First-principles data

With r2SCAN+rVV10 with HSE06 band edges, we obtain for cubic CdSe(110) on CsPbCl<sub>3</sub>(100) a valence offset (film less substrate) of -0.268 eV and a conduction offset (film less substrate) of -0.430 eV. With r2SCAN+rVV10, we obtain for VTe5 [Cmcm] a density of 6.03 g/cm³, an energy above competing phases of 73 meV/atom, a cohesive energy of 3.11 eV/atom and a states at Fermi level of 0.12 per eV per atom. With DFT-r2SCAN, we obtain for LiCu<sub>2</sub>Sn [P6<sub>3</sub>/mmc] a bulk modulus of 86 GPa. With r2SCAN+rVV10, we obtain for a bilayer with PdS<sub>2</sub> on top of MoSeTe a binding energy of 16.9 meV/Å², a spacing of 3.50 Å and an interface dipole of 0.0668 eV.